Computed values

Crystal & Space group & System & Method & Remark & Result \\
\hline
monoclinic HfO$_2$ & - & Lu$_{Hf}$-Lu$_{Hf}$ associate, net spin 1 μB at charge -1 and 0 μB at charge -2, in a metastable form at charge -1 & DD-r2SCAN & one charge is never the lowest (negative U); the pair isn't bound at some charges; such values missed their lab check & vertical transition energy for radiative electron capture, initial charge state -1 4.03 eV \\
HfZrO4 & Pc & N on O's site, on the O site with 2 Hf + 2 Zr neighbours at a mean 2.19 Å, net spin 0 μB at charge +7 and 1 μB at charge +6, in a metastable form at charge +6 & r²SCAN & it has rearranged away from the named sites; one charge is never the lowest (negative U); an unsure charge correction; a lower structure may be missing; the host also self-traps holes; such energies were too low in their lab check & vertical optical emission energy, defect to valence band, charge +6 before capture 1.86 eV \\
alpha-quartz SiO2 & P3221 & C on O's site next to interstitial Cu, net spin 1 μB at charge 0 and 0 μB at charge -1, in a metastable form at charge 0 & HISS & such values missed their lab check & vertical transition energy for radiative electron capture, initial charge state 0 2.47 eV; vertical photoionization energy for electron emission from charge state -1 5.25 eV; vertical optical emission energy, defect to valence band, charge -1 before capture 3.72 eV; vertical optical ionization energy, hole to the valence band, initial charge state 0 6.50 eV \\
cubic Y2O3 & Ia-3 & Sb on Y's site, on the Y site with 6 O neighbours at a mean 2.28 Å, net spin 0 μB at charge 0 and 1 μB at charge -1, in a metastable form at charge 0 & DD-r2SCAN & one charge is never the lowest (negative U); the host also self-traps holes; such values missed their lab check & vertical optical emission energy, defect to valence band, charge -1 before capture 3.19 eV \\
monoclinic ZrO$_2$ & P2$_1$/c & Zr$_{i}$ center, net spin 0 μB at charge +2 and 1 μB at charge +1 & HISS & a lower electronic state was found; the host also self-traps holes; such values missed their lab check & vertical optical emission energy, defect to valence band, charge +1 before capture 3.90 eV; vertical optical ionization energy, hole to the valence band, initial charge state +2 5.45 eV \\
diamond cubic Si & Fd-3m & Bi on Si's site next to Te on Si's site, net spin 0 μB at charge +3 and 1 μB at charge +2 & HISS & one charge is never the lowest (negative U); the pair isn't bound at some charges; such values missed their lab check & vertical transition energy for radiative electron capture, initial charge state +3 0.95 eV; vertical photoionization energy for electron emission from charge state +2 1.34 eV; vertical optical emission energy, defect to valence band, charge +2 before capture 0.08 eV; vertical optical ionization energy, hole to the valence band, initial charge state +3 0.47 eV \\
beta-Si$_3$N$_4$ & - & V$_{N}$-O$_{N}$ associate, on the N site with 3 Si neighbours at a mean 1.73 Å and the N site with 3 Si neighbours at a mean 1.74 Å, net spin 0 μB at charge 0 and 1 μB at charge -1, in a metastable form at charge -1 & r²SCAN & such energies were too low in their lab check & vertical transition energy for radiative electron capture, initial charge state 0 0.27 eV; vertical photoionization energy for electron emission from charge state -1 2.13 eV; vertical optical emission energy, defect to valence band, charge -1 before capture 2.86 eV; vertical optical ionization energy, hole to the valence band, initial charge state 0 4.71 eV \\
3C-SiC & F$\bar{4}$3m & F$_{C}$ center, net spin 0 μB at charge +3 and 1 μB at charge +2 & HISS & such values missed their lab check & vertical transition energy for radiative electron capture, initial charge state +3 1.02 eV; vertical photoionization energy for electron emission from charge state +2 1.41 eV; vertical optical emission energy, defect to valence band, charge +2 before capture 1.34 eV; vertical optical ionization energy, hole to the valence band, initial charge state +3 1.73 eV \\
θ-Al2O3 & C2/m & vacancy of Al, on the Al site with 4 O neighbours at a mean 1.77 Å, net spin 2 μB at charge -1 and 1 μB at charge -2, in a metastable form at charge -2 & r²SCAN & such energies were too low in their lab check & vertical transition energy for radiative electron capture, initial charge state -1 3.20 eV; vertical photoionization energy for electron emission from charge state -2 4.84 eV; vertical optical emission energy, defect to valence band, charge -2 before capture 0.73 eV; vertical optical ionization energy, hole to the valence band, initial charge state -1 2.37 eV \\
GaN & - & V$_{N}$-Mg$_{Ga}$ associate, net spin 1 μB at charge +1 and 0 μB at charge 0 & r²SCAN & one charge is never the lowest (negative U); such energies were too low in their lab check & vertical transition energy for radiative electron capture, initial charge state +1 1.24 eV; vertical optical ionization energy, hole to the valence band, initial charge state +1 1.13 eV \\
β-Ga$_2$O$_3$ & - & Bi$_{Ga}$ center, on the Ga site with 6 O neighbours at a mean 2.00 Å, net spin 1 μB at charge +1 and 0 μB at charge 0 & HSE06 & the host also self-traps holes; such energies were too low in their lab check & vertical optical emission energy, defect to valence band, charge 0 before capture 1.14 eV; vertical optical ionization energy, hole to the valence band, initial charge state +1 3.10 eV \\
bixbyite In$_2$O$_3$ & - & Zn$_{In}$ center, on the In site with 6 O neighbours at a mean 2.19 Å, net spin 1 μB at charge 0 and 0 μB at charge -1, in a metastable form at charge 0 & HISS & the same atoms are lower as another defect; such values missed their lab check & vertical transition energy for radiative electron capture, initial charge state 0 0.79 eV; vertical photoionization energy for electron emission from charge state -1 3.26 eV \\